r2SCAN meta-GGA predicts that ZnO (P63mc) with Ce on 2.08% of the Zn sites (8.8×10²⁰ cm⁻³) (periodic array of neutral dopants, at the undoped r2SCAN lattice, site symmetry m, no spin-orbit coupling) (remark: not checked against measurements; another form is close in energy, and other methods may prefer it; the relaxation didn't fully converge) has a mean energy of the minority-spin Ce f level in the conduction band (above the valence band edge) of 4.13 eV, a bottom of the minority-spin Ce f level in the conduction band (above the valence band edge) of 3.57 eV, a top of the minority-spin Ce f level in the conduction band (above the valence band edge) of 4.92 eV, a filling of the minority-spin Ce f level in the conduction band of 0.0 % and a share on Ce of the minority-spin Ce f level in the conduction band of 80 %.